1. elementary step CH2OH* + * → CH2* + OH* on Mo(321): RPBE//rev-vdW-DF2 activation barrier from the adsorbed reactant 0.24 eV
2. elementary step SiH2OC(CF3)(CHC(CF3)(O))* → SiHOC(CF3)(CHC(CF3)(O))* + H* over the Ru(0001) slab: optB88-vdW//rev-vdW-DF2 (remark: the same calculation in rev-vdW-DF2 missed its lab check) activation barrier from the adsorbed reactant 0.06 eV